DFT results

We ran DFT-r2SCAN on the H interstitial paired with Sn at a substitutional site (H_{i}–Sn_{Si}) in silicon (charge -1, C3v symmetry, atom: the defect's H, with 1 Si as neighbours) and found that its on-site force constant along the stiffest axis (all other atoms fixed) is 7.00 eV/Å², its middle eigenvalue of the on-site force-constant matrix with all other atoms held fixed is 2.18 eV/Å², its lowest eigenvalue of the single-atom Hessian (all other atoms frozen) is 2.17 eV/Å² and its EZP(H) − EZP(D) in the harmonic approximation is 52 meV.

When C at the O position (CO) in low quartz (silica) (charge -2, C1 symmetry, atom: the defect's C, with 3 Si as neighbours) is calculated with DFT-r2SCAN, the on-site force constant along the stiffest axis (all other atoms fixed) is 46.5 eV/Å², the middle eigenvalue of the on-site force-constant matrix with all other atoms held fixed is 39.4 eV/Å² and the lowest eigenvalue of the single-atom Hessian (all other atoms frozen) is 7.17 eV/Å².

We ran DFT-r2SCAN on C on O's site next to Ta on Hf's site in monoclinic HfO2 in P21/c (charge +3, at a 3-fold site of O, C1 symmetry, atom: the defect's C, with 2 O, 1 Ta and 2 Hf as neighbours) (remark: the structure may be metastable in r2SCAN) and found that its on-site force constant along the stiffest axis (all other atoms fixed) is 34.4 eV/Å², its middle eigenvalue of the on-site force-constant matrix with all other atoms held fixed is 19.9 eV/Å² and its lowest eigenvalue of the single-atom Hessian (all other atoms frozen) is 8.10 eV/Å².

When Be at the Al position (BeAl) in sapphire (alumina) (charge +1, C1 but nearly C3 symmetry, atom: the defect's Be, with 3 O as neighbours) is calculated with DFT-r2SCAN, the on-site force constant along the stiffest axis (all other atoms fixed) is 20.7 eV/Å², the middle eigenvalue of the on-site force-constant matrix with all other atoms held fixed is 19.2 eV/Å² and the lowest eigenvalue of the single-atom Hessian (all other atoms frozen) is 5.28 eV/Å².

We ran DFT-r2SCAN on vanadium (V, which isn't a vacancy) on Si's site next to interstitial H in 4H-SiC in P63mc (4H polytype, charge 0, Cs symmetry, atom: the defect's H, with 1 C and 1 V as neighbours) and found that its on-site force constant along the stiffest axis (all other atoms fixed) is 27.9 eV/Å², its middle eigenvalue of the on-site force-constant matrix with all other atoms held fixed is 5.91 eV/Å², its lowest eigenvalue of the single-atom Hessian (all other atoms frozen) is 1.20 eV/Å² and its EZP(H) − EZP(D) in the harmonic approximation is 81 meV.

We ran DFT-r2SCAN on P at the Si position paired with C at the Si position (PSi–CSi) in β-silicon nitride (charge 0, C1 symmetry, atom: the defect's C, with 3 N as neighbours) and found that its on-site force constant along the stiffest axis (all other atoms fixed) is 36.7 eV/Å², its middle eigenvalue of the on-site force-constant matrix with all other atoms held fixed is 34.3 eV/Å² and its lowest eigenvalue of the single-atom Hessian (all other atoms frozen) is 6.81 eV/Å².